Calculated properties

r2SCAN+rVV10 run on NpOCl₂ (Immm, No. 71) finished: electrons per atom (filled shells, Np 6d) = 1.4, band centre from the valence band top (filled shells, Np 6d) = -3.99 eV, electrons per atom (filled shells, Np 5f) = 3.9, band centre from the valence band top (filled shells, Np 5f) = -0.95 eV, electrons per atom (filled shells, O 2p) = 4.5, band centre from the valence band top (filled shells, O 2p) = -3.56 eV
r2SCAN+rVV10 run on Au₃Bi₂Sb (Cmcm, No. 63) finished: electrons per atom (filled shells, Sb 5s) = 1.9, band centre from the Fermi level (filled shells, Sb 5s) = -9.45 eV, electrons per atom (filled shells, Sb 5p) = 3.4, band centre from the Fermi level (filled shells, Sb 5p) = -3.63 eV